formula; system; functional; near-Fermi-level density of states (DOS, window half-width ≈ 0.4 eV) [states/eV per atom]; GH [GPa]; modulus of elasticity (Hill average) [GPa]; elastic modulus C11 [GPa]; elastic modulus C12 [GPa]; elastic modulus C13 [GPa]
α-SnO; initial symmetry P4/nmm; LDA; 0.055; 28.52; 70.87; 101.4; 86.32; 17.65